Simulation summary

amorphous SiO2 with 4.1 OH/nm², reaction O-H* + Hf(NMe2)4 → O-Hf(NMe2)3* + HNMe2 (Hf(NMe2)4 = tetrakis(dimethylamido)hafnium) at a full inhibitor layer of methanesulfonic acid (bound by MeSO3H + OH* → CH3SO3* + H2O; 3.4 per nm²), 1.45 nm² cell, gas at 10 Pa / transition-state theory on HSE06-D3(BJ)//r²SCAN+rVV10 (remark: not checked against measurements; from a constrained structure, not a true saddle; one patch of a glass that a learned potential made; the slab has a lower form; with estimated vibrations) / log k (base 10, k in s⁻¹) for the surface reaction from the adsorbed state at 250 °C: -4.7
amorphous Si3N4 with 4.3 NH2 and 4.3 NH per nm², reaction MoO2Br2 → MoO2Br2* (in which the surface's Si-N bond parts) at a full inhibitor layer of acetylacetone (enol) (bound by Hacac + NH2* → C5H7O2* + NH3; 3.4 per nm²), less one molecule per cell,, 1.16 nm² cell, gas at 10 Pa / transition-state theory on rev-vdW-DF2//r²SCAN+rVV10 (remark: not checked against measurements; an unconfirmed saddle; its edge-sharing tetrahedra may be unusually reactive; one patch of a glass that a learned potential made; the slab has a lower form; with estimated vibrations) / log k (base 10, k in s⁻¹) for the surface reaction from the adsorbed state at 400 °C: -1.7